Computed values

LDA on r²SCAN+rVV10 geometries run on unsupported (011) nanosheet comprising 4 cationic layers of orthorhombic Pca21-HfO₂, P along [001], double-sided H₂O adsorption (3 per face) with 1 H⁺ removed at P+ and re-adsorbed at P−, all per 37 Å² cell (remark: not checked against measurements) finished: surface energy (mean of both faces, relative to the crystal and free H2O at 0 K) = -0.5 J/m2, energy relative to the bulk monoclinic (P21/c) phase and free H2O at 0 K = -255.4 meV per cation, energy of the crystal that it was cut from relative to the bulk monoclinic (P21/c) phase = 48.6 meV per cation, energy change from the bare film (per cell, taking up H2O, negative if favorable) = -11.693 eV
r²SCAN+rVV10 run on unsupported 8-cation-layer ZrO₂ (011) slab cleaved from the monoclinic P21/c phase, O → 2 F substitution, 1 per 38 Å² on each side (remark: not checked against measurements) finished: surface energy (mean of both faces, relative to the crystal and free HF and H2O at 0 K) = 0.4 J/m2, energy relative to the bulk monoclinic (P21/c) phase and free HF and H2O at 0 K = 122.5 meV per cation, energy change from the bare film (per O replaced by 2 F, taking up HF and giving off H2O, negative if favorable) = -3.285 eV, magnitude of the difference between its faces' vacuum levels = 0.00 eV, change in ionisation energy from the bare film (from the bulk band edge, mean of both faces) = 1.93 eV
r²SCAN+rVV10 run on substrate-free SnO₂ film (tetragonal rutile, P42/mnm) with (101) orientation and 6 layers of cations, 1 HF adsorbed on each surface per 27 Å² cell (remark: not checked against measurements) finished: surface energy (mean of both faces, relative to the crystal and free HF at 0 K) = 0.6 J/m2, energy relative to the bulk rutile (P42/mnm) phase and free HF at 0 K = 166.9 meV per cation, energy change from the bare film (per HF taken up, negative if favorable) = -2.277 eV
PBEsol on r²SCAN+rVV10 geometries run on a free-standing (001) film of 6 cation layers cut from polar orthorhombic (Pca21) Hf0.5Zr0.5O2, polar axis c, Hf and Zr in alternate planes, with 1 H2O taken up on each face and 1 × (H⁺ taken off on the positive face and H⁺ added on the negative face) per 26 Å² cell (remark: not checked against measurements) finished: surface energy (mean of both faces, relative to the crystal and free H2O at 0 K) = 0.7 J/m2, energy relative to the bulk monoclinic (P21/c) phase and free H2O at 0 K = 236.2 meV per cation, energy of the crystal that it was cut from relative to the bulk monoclinic (P21/c) phase = 55.8 meV per cation
rev-vdW-DF2 run on hexagonal vanadium disilicide (VSi₂) [P6₂22, hexagonal], (11-22) face, outer planes as cut: VSi2/VSi2/VSi/Si at depths of 0.0/0.3/0.6/0.7 Å (remark: not checked against measurements) finished: surface energy = 2.4 J/m2
r²SCAN+rVV10 run on (100)-oriented freestanding β-Ga₂O₃ (C2/m) film 6 cation layers thick, 12.2 × 3.0 × 5.8 Å cell setting, 2×1 lateral supercell, uptake of 4 H₂O per 35 Å² of each surface (remark: this method missed its lab check) finished: surface energy (mean of both faces, relative to the crystal and free H2O at 0 K) = -0.7 J/m2, energy change from the bare film (per H2O taken up, negative if favorable) = -0.858 eV
LDA on r²SCAN+rVV10 geometries run on substrate-free GeO₂ film (tetragonal rutile, P42/mnm) with (101) orientation and 6 layers of cations, cell: 2×1, cell area: 46 Å², NH₃ uptake: 1 per face per cell (remark: not checked against measurements) finished: surface energy (mean of both faces, relative to the crystal and free NH3 at 0 K) = 1.2 J/m2, energy relative to the bulk rutile (P42/mnm) phase and free NH3 at 0 K = 283.8 meV per cation, energy change from the bare film (per NH3 taken up, negative if favorable) = -2.215 eV
LDA on r²SCAN+rVV10 geometries run on freestanding AlN thin film with (11-20) orientation and 7 cation layers derived from the wurtzite structure (P63mc), zero adsorbate coverage (remark: not checked against measurements) finished: surface energy (mean of both faces) = 2.6 J/m2, energy relative to the bulk wurtzite (P63mc) phase = 614.6 meV per cation, magnitude of the difference between its faces' vacuum levels = 0.00 eV
one-shot HSE06 on r²SCAN+rVV10 orbitals and geometries run on 6-cation-layer free-standing (001) slab of C2/m θ-Al₂O₃, 11.8 × 2.9 × 5.6 Å cell setting, 2×1 lateral supercell, uptake of 2 HF per 34 Å² of each surface (remark: not checked against measurements) finished: surface energy (mean of both faces, relative to the crystal and free HF at 0 K) = -0.7 J/m2, energy relative to the bulk α (corundum, R-3c) phase and free HF at 0 K = -82.3 meV per cation, energy of the crystal that it was cut from relative to the bulk α (corundum, R-3c) phase = 45.1 meV per cation, energy change from the bare film (per HF taken up, negative if favorable) = -3.273 eV
rev-vdW-DF2 run on orthorhombic nickel monosilicide (NiSi) [Pnma, orthorhombic], (201) face, outer planes as cut: Si/Ni/Si/Ni at depths of 0.0/0.4/0.5/0.6 Å, axes: 5.2 × 3.4 × 5.6 Å (remark: not checked against measurements) finished: surface energy = 2.3 J/m2
PBEsol in Quantum ESPRESSO on r²SCAN+rVV10 geometries run on freestanding ZnO thin film with (11-20) orientation and 10 cation layers derived from the wurtzite structure (P63mc), bare slab subjected to a biaxial strain of -2% (remark: not checked against measurements) finished: surface energy (mean of both faces, relative to the equally strained crystal) = 1.1 J/m2
r²SCAN on r²SCAN+rVV10 geometries run on substrate-free TiO₂ film (tetragonal rutile, P42/mnm) with (001) orientation and 7 layers of cations, zero adsorbate coverage (remark: not checked against measurements) finished: surface energy (mean of both faces) = 1.7 J/m2, magnitude of the difference between its faces' vacuum levels = 0.00 eV